Simulation summary

| Crystal | Space group | System | Method | Result |
|---|---|---|---|---|
| NbTi | #65 | (100) facet, 6.4-Å-thick slab | DFT (PBE) | density of states within about 0.2 eV of the Fermi level 1.386 states/eV per atom |
| MnNbC2 | #194 | (10-10) facet, 7.3-Å-thick slab | MACE-MPA-0 (machine-learned potential) | surface energy 1.2 J/m2 |